We ran SevenNet-0 (machine-learned potential) on Zn2HfSnO6 [R3] (+2.4% isotropic strain within the (11-20) plane) and found that its average volume per atom is 12.1 Å³ per atom.
We ran DFT-HSE06 on HfVSe4 [Pc] and found that its calculated VBM–CBM gap is 0.00 eV.
When MoPAs [Cmc21] (+2.4% [100] uniaxial strain) is calculated with DFT-r2SCAN, the longest P–X distance (X = first-shell neighbor) is 2.503 Å and the average Poisson strain is -0.563 %.
When SnGeO2 [Cmc21] (at 1.5 GPa) is calculated with HSE06@PBE, the calculated smallest valence-to-conduction band gap at the same k-point is 2.813 eV.